According to r2SCAN, the (110) surface of Ta2AuAl (space group P4mm) (8.0 Å film) has a surface energy of 2.05 J/m^2.